Computed values

HSE06 run on magnesium cadmium zinc selenide (MgCdZn₂Se₄) (#38) finished: computed lowest direct bandgap = 2.268 eV
PBEsol run on MgCu2SiS4 (I-42m), +2.25% biaxial strain in the (001) plane finished: strain energy = 5.354 meV per atom, mean in-plane stress σ∥ (positive = tensile) = 2.068 GPa
PBEsol+D3(BJ) run on γ-elemental nitrogen finished: wavenumber of the lowest-lying optical phonon at the Brillouin zone centre (negative if imaginary) = 30.51 cm⁻¹
HSE06 run on Sr₂Ag₂Al intermetallic (#71) finished: wavenumber of the lowest-lying optical phonon at the Brillouin zone centre (negative if imaginary) = 75.15 cm⁻¹
r2SCAN run on Ti₂NiPd₂ intermetallic (#8) (remark: doubtful: it relaxed to a cell whose proportions differ from the given one's by over 8%) finished: average volume per atom = 14.4 Å^3/atom
PBEsol run on CaLa₂Co₂ intermetallic (#10) finished: average volume per atom = 24.8 Å^3/atom
PBEsol run on Mg3Hf2TiIr3Ga3 (Imm2) finished: computed energy gap = 1.07 eV
PBEsol run on lanthanum yttrium copper oxide (LaY₂Cu₃O₆) (#12) finished: heat of formation = -2.41 eV atom⁻¹